Simulation summary

1. trigonal SbGa$_{2}$Al$_{3}$As$_{6}$ [P3m1, #156]: SOGGA formation energy -0.15 eV/atom